DFT results

ordered Ga<sub>0.75</sub>Al<sub>0.25</sub>P [No. 156]
functional: HSE06@PBE
calculated minimum direct band gap: 2.300 eV

Hf<sub>4</sub>CN<sub>3</sub> [No. 12], C2/m-ordered, unlike-pair fraction 42%
functional: r2SCAN
N(E) within ~0.4 eV of E<sub>F</sub>: 0.243 states/eV per atom
total energy minus that of the C2/m configuration in which 46% of pairs are unlike: 6.504 meV/atom

MoS<sub>2</sub>, 2D sheet, +0.5% uniaxial strain along the shortest lattice vector
functional: LDA
remark: doubtful
hole conductivity effective mass (directional harmonic mean): 3.041 mₑ

GeBi2S2Te2 [I-4m2]
functional: PBE
remark: without LO-TO splitting
highest optical phonon frequency at Γ: 214 cm-1